First-principles data

According to HSE06, N substituting for O near the a-HfO2/a-InGa3Zn2O8 interface (a-HfO2 side, 1.9 Å from interface 1, local coordination 3 Hf + 1 Zn) (remark: one site in one model) has a net spin moment, q = 0 of 1 Bohr magnetons, a d(N–Zn), shortest bond of the N atom, q = 0 of 2.055 Å, a Q(N) from IAO analysis, charge state 0 of -0.82 e and a max. Hirshfeld spin per atom (N, q = 0) of 0.62 Bohr magnetons.
According to HSE06 on r2SCAN geometries, an O atom (bonded to 2 In and 2 Zn; 3.56 Å from the defect) (the higher in coupling of 2 such) at an O vacancy (charge +2; the missing O was bonded to 1 In and 2 Zn; nearest metals Zn at 2.0 Å, Zn at 2.1 Å, In at 2.2 Å, Zn at 3.4 Å and Zn at 3.6 Å) in amorphous In-Zn-O with In:Zn = 1:1 (remark: such values missed their lab check; a learned potential made the glass; the sign means little, as η is near 1) has a ¹⁷O quadrupole coupling C_Q (eQV_zz/h) of 2.76 MHz.